Calculated properties

[r2SCAN ΔSCF on r2SCAN+rVV10 geometries] bare monoclinic HfO2(001), F atom (in C5HF6O2; bonded to C; F-C 1.32 Å; one of 2 alike) of reacted hexafluoroacetylacetone (enol) (split into C5HF6O2 (on Hf and O) and H (on O)), coverage 0.95 per nm² (remark: not checked against measurements; the surface is metastable, as it has a lower form; other products may be lower): core-level F 1s binding-energy shift (relative to F bonded to C in gaseous Hhfac, F-C 1.35 Å) = -1.01 eV, initial-state part of the F 1s shift (relative to F bonded to C in gaseous Hhfac, F-C 1.35 Å) = 0.02 eV, final-state (screening) part of the F 1s shift (relative to F bonded to C in gaseous Hhfac, F-C 1.35 Å) = -1.03 eV
[r2SCAN ΔSCF on r2SCAN+rVV10 geometries] adsorbate-free Y2O3(111) in the bixbyite structure, F atom (bonded to 3 Y of the surface) of reacted MoF6 (split into F5Mo (on O and Y) and F (on Y)), coverage 0.52 per nm² (remark: not checked against measurements; other products may be lower): core-level F 1s binding-energy shift (relative to F bonded to Mo in gaseous MoF6) = -4.43 eV, initial-state part of the F 1s shift (relative to F bonded to Mo in gaseous MoF6) = -3.62 eV, final-state (screening) part of the F 1s shift (relative to F bonded to Mo in gaseous MoF6) = -0.81 eV
[r2SCAN ΔSCF] monoclinic zirconia (P21/c, no. 14), strontium replacing zirconium complexed with fluorine replacing oxygen, charge -1, on the O site with 3 Zr at 2.05 to 2.16 Å, atom: F with 2 Zr at 2.09 to 2.23 Å, 1 Sr at 2.31 Å and 3 O at 2.45 to 2.69 Å, part of the defect (remark: such values missed their lab check, which had only other elements): core-level F 1s binding-energy shift (relative to F on O's site at charge +1) = -0.65 eV, initial-state part of the F 1s shift (relative to F on O's site at charge +1) = -0.74 eV, final-state (screening) part of the F 1s shift (relative to F on O's site at charge +1) = 0.09 eV
[r2SCAN ΔSCF on r2SCAN+rVV10 geometries] fluorinated wurtzite ZnO(10-10), with 11.9 F per nm², F atom (in F6W; bonded to W; one of 2 alike) of reacted WF6 (split into F5W (on O and Zn) and F (on Zn)), coverage 0.75 per nm² (remark: not checked against measurements; the surface is metastable, as it has a lower form; other products may be lower; less sure, as electrons probably drifted into a level that the hole pulls down): core-level F 1s binding-energy shift (relative to F bonded to W in gaseous WF6) = -1.31 eV, final-state (screening) part of the F 1s shift (relative to F bonded to W in gaseous WF6) = -1.23 eV
[HSE06 ΔSCF on r2SCAN+rVV10 geometries] amorphous Si3N4 with 4.3 NH2 and 4.3 NH per nm², F atom (in C4F5; bonded to C; F-C 1.31 Å; one of 2 alike) of reacted hexafluorobutadiene (split into C4F5 (on N) and F (on Si)), coverage 0.86 per nm² (remark: not checked against measurements; one small patch, and a learned potential made the glass; the surface is metastable, as it has a lower form; other products may be lower): core-level F 1s binding-energy shift (relative to F bonded to C in gaseous C4F6, F-C 1.31 Å) = -2.29 eV
[r2SCAN ΔSCF on r2SCAN+rVV10 geometries] pristine Cu(111), F atom (bonded to 2 Cu of the surface) of intact adsorbed IF5, coverage 1.14 per nm² (remark: not checked against measurements; partly dissociated, with a bond stretched by over 18%): core-level F 1s binding-energy shift (relative to F bonded to I in gaseous IF5, a mean over 5 such atoms, after adding the adsorbate-free surface's work function) = -5.20 eV, initial-state part of the F 1s shift (relative to F bonded to I in gaseous IF5, a mean over 5 such atoms, after adding the adsorbate-free surface's work function) = -1.83 eV, final-state (screening) part of the F 1s shift (relative to F bonded to I in gaseous IF5, a mean over 5 such atoms, after adding the adsorbate-free surface's work function) = -3.37 eV
[HSE06 ΔSCF on r2SCAN+rVV10 geometries] a-SiO2 capped with 2.1 trimethylsiloxy and 2.1 OH groups per nm², F atom (bonded to Hf; one of 4 alike) of intact adsorbed HfF4, coverage 0.69 per nm² (remark: not checked against measurements; one small patch, and a learned potential made the glass; the surface is metastable, as it has a lower form): core-level F 1s binding-energy shift (relative to F bonded to Hf in gaseous HfF4) = -3.06 eV
[PBEsol ΔSCF on r2SCAN+rVV10 geometries] bare GaN (10-10) substrate, F atom (bonded to Si, and to Ga of the surface; F-Si 1.76 Å, F-surface Ga 2.04 Å) of intact adsorbed SiF4, coverage 1.01 per nm² (remark: not checked against measurements; partly dissociated, with a bond stretched by over 18%): core-level F 1s binding-energy shift (relative to F bonded to Si in gaseous SiF4) = -3.39 eV
[PBEsol ΔSCF on r2SCAN+rVV10 geometries] bare α-Al2O3(0001), F atom (bonded to Ta, and to Al of the surface; one of 3 alike) of intact adsorbed TaF5, coverage 0.73 per nm² (remark: not checked against measurements): core-level F 1s binding-energy shift (relative to F bonded to Ta in gaseous TaF5, a mean over 5 such atoms) = -1.74 eV
[PBEsol ΔSCF on r2SCAN+rVV10 geometries] clean p(2×2)-reconstructed Si0.5Ge0.5(100) surface with asymmetric dimers, F atom (in F3S; bonded to S; F-S 1.60 Å) of reacted SF6 (split into F3S (on Ge), F (on Ge) and 2 × F (on Si)), coverage 0.82 per nm² (remark: not checked against measurements; one random arrangement of the alloy; other products may be lower; less sure, as electrons probably drifted into a level that the hole pulls down): core-level F 1s binding-energy shift (relative to F bonded to S in gaseous SF6) = -3.88 eV
[HSE06 ΔSCF on r2SCAN+rVV10 geometries] hydroxylated hexagonal La2O3(0001), with 10.0 OH per nm², F atom (bonded to 3 La of the surface) of reacted F2 (split into 2 × F (on La)), coverage 0.83 per nm² (remark: not checked against measurements; one of several forms of this termination; the surface is metastable, as it has a lower form; other products may be lower; a little less sure, as it converged slowly): core-level F 1s binding-energy shift (relative to F bonded to F in gaseous F2) = -9.35 eV
[PBEsol ΔSCF on r2SCAN geometries] 2H-MoS2 (P63/mmc), F on S's site next to P on S's site, 2H polytype, at the measured lattice, charge 0, atom: F with 3 Mo at 2.20 to 2.23 Å and 1 S at 2.80 Å, part of the defect (remark: such values missed their lab check, which had only other elements): core-level F 1s binding-energy shift (relative to F on S's site at charge -1) = 2.01 eV